Computed values

Q: What does PBEsol+SOC give for MnLiCs2I6 in No. 164?
A: The calculated VBM–CBM gap is 0.00 eV.